DFT results

At the MEAM (force field) level, Ti4Co (space group I4/m) (remark: doubtful: it relaxed to a cell whose proportions differ from the given one's by over 8%) shows an isotropic shear modulus μ (Hill approximation) of 42.08 GPa, a VRH-averaged elastic modulus E of 113.5 GPa, an elastic constant C11 of 174.7 GPa, an elastic constant C12 of 85.26 GPa, an elastic constant C13 of 100.2 GPa and an elastic constant C33 of 218.7 GPa.
According to r²SCAN, Li2CaY3S6 (space group C2/m) has a bulk modulus K of 60 GPa.
According to MACE-MPA-0 (machine-learned potential), CdSbO2Cl (space group P21/m) has an E_form of -1.4 eV atom⁻¹.
At the r²SCAN level, a neutral Sn monovacancy (V_Sn) in In10Sn4Bi (space group I4/m) (supercell size: 30 atoms, reference: pure elements) (remark: doubtful) shows a ΔEf of -0.1 eV.
According to PET-OMat-S+D3(BJ) (machine-learned potential), Bi substituting for Se (site 3 of 4) in AuPSe4 (space group P-1) (1 in 24) has a ΔE_sub of 0.3 eV.
According to r²SCAN, the (010) facet of ferrous pyrophosphate (space group C2/m) (slab thickness = 4.0 Å) has an EA of 3.8 eV.
According to rev-vdW-DF2, the (11-20) surface of SnHgS2 (space group P-3m1) (5.4 Å film) has a surface energy per unit area of 0.5 J m⁻².
At the PBEsol+SOC level, the (001) surface of UGeO4 (space group I41/a) (11.0 Å film) shows a surface energy per unit area of 1.0 J m⁻².
According to r2SCAN+rVV10, a vanadium dopant on a Se site (site 1 of 2) in epsilon-indium monoselenide (space group P-6m2) (1-in-16 replacement) has a ΔE_sub of 3.6 eV.
At the GGA-PBEsol level, a neutral V vacancy (6-fold site) in V3Ni4Si4 (space group Immm) (33-atom cell) (remark: doubtful) shows a net spin magnetisation per cell of 1.114 μ_B.
At the r²SCAN level, a neutral Ge monovacancy (V_Ge) (site 10 of 10) in Ge10Si5C (space group P1) (supercell size: 32 atoms) shows an average outward displacement of the defect's nearest neighbors of -0.614 Å and a largest displacement of a host atom of 2.020 Å.
At the HSE level, MgBeCd2Te4 (space group Cm) shows an E_form of -0.6 eV atom⁻¹.